First-principles data

| crystal | space group | system | functional | remark | result |
|---|---|---|---|---|---|
| Ba-In compound Ba2In | Pnma | (010) slab, 8.8 Å slab | DFT (LDA) | - | E_vac − EF 2.7 eV |
| Heusler AlCu2Sc | - | (110) slab, 8.7 Å slab | rVV10 | doubtful: it includes the strain energy of another functional's geometry | surface energy 1.6 J m⁻² |
| zinc zirconium fluoride Zn2ZrF8 | C2/m | (001) slab, 4.3 Å slab | DFT-r2SCAN | - | ionisation energy 8.7 eV |
| Mn-Pt-Ni compound MnPtNi2 | I-4m2 | Zn_Pt, 1 of 8 replaced | DFT-PBEsol | - | electronic density of states near the Fermi level (within about 0.4 eV) 1.158 states/eV per atom; total magnetic moment per cell 0.000 Bohr magnetons; maximum spin magnetic moment on a single atom 3.114 Bohr magnetons |